First-principles data

| compound | case | theory | remark | intrinsic switching field from the maximum slope of the energy path, forward [MV/cm] | backward-switching intrinsic E_c, from the steepest gradient of the energy–polarization path [MV/cm] |
|---|---|---|---|---|---|
| polar orthorhombic (Pca21) ZrO2 with Nd on 6.25% of the cation sites and compensating vacancies on 1.56% of the O sites | (001) film at -2% biaxial strain, one quasi-random Zr30Nd2O63 cell, uniform polarization reversal with oxygen crossing the cation planes, through Pbcm | DFT-r2SCAN | the same calculation in r2SCAN+rVV10 missed its lab check; real films switch at far lower fields | 15.5 | 14.0 |
| beryllium-doped wurtzite ZnO (25% of cation sites) | (0001) film at +1% biaxial strain, one quasi-random Zn36Be12O48 cell, uniform polarization reversal through the layered hexagonal structure | r²SCAN+rVV10 | this method missed its lab check; real films switch at far lower fields | 27.5 | 28.9 |
| polar orthorhombic (Pca21) HfO2 with Y on 12.5% of the cation sites and compensating vacancies on 3.12% of the O sites | (001) film at 0% biaxial strain, one quasi-random Hf28Y4O62 cell, uniform polarization reversal with the polar and spacer layers swapping roles | r²SCAN+rVV10 | this method missed its lab check; real films switch at far lower fields | 9.6 | 3.2 |
| wurtzite Al0.75Sc0.25N with Ti on 8.33% of the cation sites and C on 8.33% of the anion sites | stress-free, one quasi-random Al32Sc12Ti4C4N44 cell, uniform polarization reversal through the layered hexagonal structure | DFT (LDA) | the same calculation in r2SCAN+rVV10 missed its lab check; real films switch at far lower fields | 8.7 | 5.7 |
| polar orthorhombic (Pca21) Hf0.5Zr0.5O2 with N on 3.12% of the anion sites and F on 3.12% of the anion sites | stress-free, one quasi-random Hf16Zr16O60N2F2 cell, uniform polarization reversal with oxygen crossing the cation planes, through Pbcm | r²SCAN+rVV10 | this method missed its lab check; real films switch at far lower fields | 17.4 | 16.9 |
| wurtzite Zn0.67Mg0.33O with germanium substituted on 4.17% of cation sites and a compensating cation-vacancy concentration of 4.17% of cation sites | stress-free, one quasi-random Zn28Mg16Ge2O48 cell, uniform polarization reversal through the layered hexagonal structure | DFT (LDA) | the same calculation in r2SCAN+rVV10 missed its lab check; real films switch at far lower fields | 7.2 | 7.7 |
| polar o-Hf0.5Zr0.5O2 co-doped on the cation sublattice with Sr (6.25%) and W (6.25%) | stress-free, one quasi-random Hf14Zr14Sr2W2O64 cell, uniform polarization reversal through the tetragonal structure | DFT (LDA) | the same calculation in r2SCAN+rVV10 missed its lab check; real films switch at far lower fields | 8.2 | 9.1 |
| wurtzite GaN with As on 4.17% of the anion sites | stress-free, Ga48N46As2 cell, uniform polarization reversal through the layered hexagonal structure | DFT-r2SCAN | the same calculation in r2SCAN+rVV10 missed its lab check; real films switch at far lower fields | 38.5 | 38.5 |
| polar Pca2₁ phase of HfO2 with 3.12 cat.% Al and H on 1.56% of anion sites | stress-free, one quasi-random Hf31AlO63H cell, uniform polarization reversal through the tetragonal structure | DFT (LDA) | the same calculation in r2SCAN+rVV10 missed its lab check; the tetragonal structure is distorted; real films switch at far lower fields | 19.6 | 17.9 |
| polar Pca2₁ phase of HfO2 with 6.25 cat.% La and H on 3.12% of anion sites | stress-free, one quasi-random Hf30La2O62H2 cell, uniform polarization reversal with oxygen crossing the cation planes, through Pbcm | DFT (LDA) | the same calculation in r2SCAN+rVV10 missed its lab check; real films switch at far lower fields | 18.5 | 18.5 |
| wurtzite GaN with Zn on 8.33% of the cation sites and Si on 8.33% of the cation sites | (0001) film at +2% biaxial strain, one quasi-random Ga40Zn4Si4N48 cell, uniform polarization reversal through the layered hexagonal structure | DFT-PBEsol | the same calculation in r2SCAN+rVV10 missed its lab check; real films switch at far lower fields | 35.5 | 35.0 |
| polar orthorhombic ZrO2 with Sn substituting for 6.25% of the cations | (111) film at +2% biaxial strain, one quasi-random Zr30Sn2O64 cell, uniform polarization reversal with the polar and spacer layers swapping roles | r²SCAN+rVV10 | this method missed its lab check; another path to the same state is lower; real films switch at far lower fields | 11.1 | 11.0 |